First-principles data

| Compound | Space group | Functional | m$_{e}$* [m₀] |
|---|---|---|---|
| Ba1 F7 Ta1 | No. 11 | r²SCAN | 14.00 |
| erbium stannate | No. 227 | r²SCAN | 0.36 |
| Mg3 N1 P1 | No. 221 | r²SCAN | 0.35 |
| Li5PuO5 | C2/m | r²SCAN | 43.00 |
| La1 O12 Y7 | No. 15 | r²SCAN | 0.66 |
| Cs1 F3 O1 V1 | No. 55 | r2SCAN+U | 10.00 |
| Fe1 O3 Rb3 | No. 12 | r2SCAN+U | 0.67 |
| Hf1 Rb3 S8 Y3 | No. 166 | r2SCAN+rVV10 | 0.65 |
| silver selenite | No. 14 | r²SCAN | 0.95 |
| Cu1 Na1 Te3 Zr1 | No. 62 | r2SCAN+rVV10 | 0.70 |
| DyErY2N4 | P2/m | r²SCAN | 0.21 |
| α-lithium nitride | - | r²SCAN | 0.36 |
| Al2 B2 Ca1 O7 | No. 167 | r²SCAN | 0.55 |
| C10H8CdClN3S | P-1 | r2SCAN+rVV10 | 3.40 |
| Co1 Cu1 Mn1 O4 | No. 91 | r2SCAN+U | 1.10 |
| As6 O13 | No. 11 | r²SCAN | 0.39 |